DFT results

melt-quenched amorphous InGaZnO₄ (quench rate 3 K/ps), In atom (bonded to 5 O and 1 H; to 6 O without the defect; 2.03 Å from the defect) at an O vacancy holding one H (charge +1; as H on metal; the missing O was bonded to 1 In and 2 Ga; nearest metals Ga at 1.5 Å, Ga at 2.0 Å, In at 2.5 Å, In at 3.2 Å and Ga at 3.6 Å) | LAK on r2SCAN geometries (remark: such values missed their lab check, which had only other elements; a learned potential made the glass; includes a lasting rearrangement of the glass) | ¹¹⁵In C_Q: -221 MHz